## In4TeN3 in Pm-3m
PBEsol results
formation energy: 0.8 eV per atom

## Y2TeS in P63/mmc
BEEF-vdW results
formation energy: -1.7 eV per atom

## GeNa₂PbTe₄ in I-42m
r2SCAN results
formation energy: -0.6 eV per atom

## ScZn₂ intermetallic in P-62m
HSE06 results
remark: doubtful: it includes the strain energy of another functional's geometry
formation energy: -0.4 eV per atom